Simulation summary

Compound; Symmetry; Method; Remark; Enthalpy of formation [eV/atom]; expt.
Ni5O3S5; No. 8; DFT-PBEsol; -; -0.46; -
AgCo2Zr2; No. 127; PET-OMat-S (machine-learned potential); -; -0.26; -
YInSTe; R-3m; PET-OMAD-S (machine-learned potential); doubtful: it includes the strain energy of another functional's geometry; -1.22; -
Ga2AsSb; Aem2; DFT-PBEsol; -; -0.20; -
B4N3P; No. 38; SCAN; doubtful: it includes the strain energy of another functional's geometry; -0.62; -
La6LuSe8; No. 225; PET-OMat-S (machine-learned potential); -; -1.98; -
Ag9Al5Ga; No. 146; PET-OMAD-S (machine-learned potential); -; 0.00; -
Y2CoAuO6; R-3; DFT (r2SCAN); -; -2.19; -
Cu2LaMgSb2; No. 164; DFT (LDA); doubtful: it includes the strain energy of another functional's geometry; -0.51; -
CoPt3; No. 129; DFT-PBEsol; -; -0.01; -
InAl2B2Sb4As; Imm2; DFT (r2SCAN); -; 0.05; -
LiO2Sm; No. 166; MACE-MPA-0 (machine-learned potential); -; -2.89; -
ordered Cd0.375Hg0.625S0.5Se0.5; No. 156; AM05; doubtful: it includes the strain energy of another functional's geometry; -0.40; -
Pt2S2Se4Ta; No. 156; rev-vdW-DF2; -; -0.55; -
Pd3Si5Ti; No. 44; mBEEF; -; -0.30; -
Br2FHSr2; No. 115; DFT-PBEsol; -; -2.34; -
C3Ge4NbSi6; No. 160; DFT (r2SCAN); -; 0.30; -
Nb6Mg3Ag; Amm2; r2SCAN-L; doubtful: it includes the strain energy of another functional's geometry; 0.13; -
CuPt4U; No. 216; PET-OMat-S (machine-learned potential); -; -0.49; -
CoFe5Pd6; No. 71; DFT (r2SCAN); -; -0.11; -
Pb3Se2Sn3Te4; No. 8; r2SCAN+rVV10; -; -0.43; -
CoNbRh2; No. 40; AM05; doubtful: it includes the strain energy of another functional's geometry; -0.37; -
Au5Co; No. 65; SevenNet-0 (machine-learned potential); -; 0.15; -
Co3PdSe4S4; C2/m; rVV10; -; -0.34; -
FeNi4Pd2Pt; No. 10; DFT-PBEsol; doubtful: it relaxed to a cell whose proportions differ from the given one's by over 8%; -0.03; -
Bi7Cu4Ni2Sn; No. 6; MACE-MPA-0 (machine-learned potential); -; 0.07; -
Ag7Ni3; C2/m; PET-OMat-S (machine-learned potential); -; 0.11; -
Ir2MnZn; No. 166; MACE-MPA-0 (machine-learned potential); -; -0.22; -
ordered Sc3Sb2Se0.5S0.5; No. 5; WC; doubtful: it includes the strain energy of another functional's geometry; -1.28; -
C5HfV4; No. 166; DFT-PBEsol; -; -0.57; -
ordered Sr0.25Ca0.75Cu; No. 156; PET-OMat-S (machine-learned potential); -; -0.12; -
hexagonal Ni3Sn; -; DFT-PBEsol; -; -0.23; formation enthalpy = -97.3 kJ/mol (298 K)